DFT results

* rhombohedral EuTlS2 [R-3m]: r2SCAN+rVV10 L* 45, a* 2, CIE b* -10, CIE 1976 a,b chroma 10
* SmRu4B4 [I41/acd]: DFT (r2SCAN) L* 80, a* -1, CIE b* 3, CIE 1976 a,b chroma 3
* orthorhombic Ir6TiSc5 [Immm]: DFT (r2SCAN) L* 74, a* 6, CIE b* 10, CIE 1976 a,b chroma 12
* Cr2GeS4 [Fd-3m]: DFT (r2SCAN) L* 62, a* -2, CIE b* -2, CIE 1976 a,b chroma 3
* rhombohedral AuNi3Si6 [R-3m]: DFT (r2SCAN) L* 75, a* 1, CIE b* 0.00, CIE 1976 a,b chroma 1
* tetragonal Nb4N3: DFT (r2SCAN) L* 83, a* -1, CIE b* 3, CIE 1976 a,b chroma 4
* orthorhombic Al4PtSc [Cmcm]: DFT (r2SCAN) L* 82, a* 0.00, CIE b* -2, CIE 1976 a,b chroma 2
* trigonal Ir2RhNi2 [P-3m1]: DFT (r2SCAN) L* 89, a* 0.00, CIE b* 3, CIE 1976 a,b chroma 3